Fe61Co19B15W5 glass / r²SCAN (remark: a learned potential made the glass; this method failed its lab check) / phonon contribution to the thermal conductivity at room temperature: 0.86 W m-1 K-1
amorphous La2O3–HfO2–ZrO2–SiO2 (36.1 mol% La2O3, 31.3 mol% HfO2, 23.1 mol% ZrO2, 9.5 mol% SiO2) / r²SCAN (remark: a learned potential made the glass) / zero-frequency dielectric constant: 22.632